Simulation summary

formula	system	method	remark	result
H-Ge(100) surface (2×1, 1 H on each dimer atom)	etch step Br2(g) → Br (on a further H) + Br (on the site's own Ge and its neighbour Ge), with the surface's Ge-Ge (the named bond) and Ge-H parted, which frees HBr (the first reaction of Br2 near the Ge-Ge dimer bond of (*Ge)2(*GeH)GeBr), 1.28 nm² cell	r²SCAN+rVV10	its k-points omit Γ, so the gap may be too wide	theoretical gap of the thin slab with its surface states (before the step) 1.39 eV; theoretical gap of the thin slab with its surface states (at the transition state) 0.88 eV; theoretical gap of the thin slab with its surface states (with the products adsorbed) 1.43 eV
(0001) face of β-Si₃N₄ bearing 6.0 NH₂ and 6.0 NH per 100 Å²	reaction N-H* + W(NtBu)2(NMe2)2 → N-W(NtBu)(NHtBu)(NMe2)2* (addition across a double bond), 1.50 nm² cell	HSE06-D3(BJ)//r²SCAN+rVV10	-	theoretical gap of the thin slab with its surface states (before the step) 4.14 eV; highest occupied level of the slab (before the step, relative to vacuum) -4.86 eV; lowest unoccupied level of the slab (before the step, relative to vacuum) -0.73 eV; theoretical gap of the thin slab with its surface states (at the transition state) 3.44 eV; theoretical gap of the thin slab with its surface states (with the products adsorbed) 3.26 eV
(101)-oriented alpha-cristobalite SiO₂ with a silanol number of 4.9 OH/nm2 (all single silanols)	reaction O-AlMe(OiPr)* + NH3 → O-AlMe(NH2)* + iPrOH (co-reactant's ligand exchange; following O-H* + AlMe2(OiPr) → O-AlMe(OiPr)* + CH4; the grafted Al is bonded to one O and one OH of the surface), 1.63 nm² cell	HSE06-D3(BJ)//r²SCAN+rVV10	-	theoretical gap of the thin slab with its surface states (before the step) 6.21 eV; highest occupied level of the slab (before the step, relative to vacuum) -7.51 eV; lowest unoccupied level of the slab (before the step, relative to vacuum) -1.30 eV; theoretical gap of the thin slab with its surface states (at the transition state) 6.40 eV